Computed values

formula & symmetry & functional & ΔH$_{f}$ [eV atom⁻¹] \\
\hline
Sr3SnS4 & Pmm2 & r2SCAN+rVV10 & -1.97 \\
La$_{4}$YSn$_{3}$ & No. 140 & r²SCAN & -0.85 \\
LaPdSi & No. 109 & r²SCAN & -0.99 \\
Na$_{3}$Tl$_{3}$PuI$_{8}$ & No. 166 & r2SCAN+U & -1.18 \\
CsNaFeBr$_{4}$ & No. 2 & r2SCAN+U+rVV10 & -1.44 \\
Ta4Fe2C & Fd-3m & r²SCAN & -0.32 \\
Ta3VS6 & P6322 & r²SCAN & -1.35 \\
Y$_{2}$Mo$_{4}$Ga$_{3}$C$_{3}$ & No. 15 & r²SCAN & -0.44 \\
CaPbLa$_{2}$O$_{6}$ & No. 146 & r²SCAN & -2.81 \\
Ba$_{6}$N$_{3}$Te & No. 11 & r2SCAN+rVV10 & -0.92 \\
NiCu$_{6}$Au$_{12}$ & No. 148 & r²SCAN & 0.00 \\
Y3Pt2ZnIn3 & P-62m & r²SCAN & -0.95 \\
CsLiNd2Se4 & Cmcm & r2SCAN+rVV10 & -1.99 \\
Sr$_{2}$Pd$_{3}$Sn$_{5}$ & No. 72 & r²SCAN & -0.68 \\
MgPt$_{2}$Si$_{2}$ & No. 12 & r²SCAN & -0.73 \\
Sr$_{2}$Pd$_{8}$P & No. 38 & r²SCAN & -0.61 \\
Rh$_{3}$CuAl$_{4}$ & No. 47 & r²SCAN & -0.92 \\
HfNbCoSi2 & C2/m & r²SCAN & -0.76 \\
Rb$_{3}$Ho(PO$_{4}$)$_{2}$ & No. 164 & r²SCAN & -2.81 \\
LiEu$_{2}$(CN$_{2}$)I$_{3}$ & No. 227 & r²SCAN & -1.38 \\
RbGeVSe$_{3}$ & No. 11 & r2SCAN+rVV10 & -0.91 \\
Li$_{4}$BaAg$_{2}$ & No. 136 & r²SCAN & -0.14 \\
NaMnTeO$_{6}$ & No. 163 & r²SCAN & -1.42 \\
C$_{34}$H$_{22}$N$_{2}$S$_{6}$ & No. 2 & r2SCAN+rVV10 & 0.01 \\